DFT results

Task: estimate the DFT-PBE result for the FeNi (100) surface [C2/m, No. 12] (film thickness 12.3 Å).
Answer: E_vac − E_F 4.89 eV